DFT (r2SCAN) run on hexagonal HfNbC2 in No. 194, neutral vacant carbon site (VC) finished: formation energy of a vacancy of the most electronegative species = 0.35 eV, net magnetic moment of the vacancy supercell relative to the pristine supercell = 0.00 μB
DFT (r2SCAN) run on monoclinic Hf2TiWC4 in No. 10, neutral vacant carbon site (VC) finished: formation energy of a vacancy of the most electronegative species = 0.39 eV, net magnetic moment of the vacancy supercell relative to the pristine supercell = 0.00 μB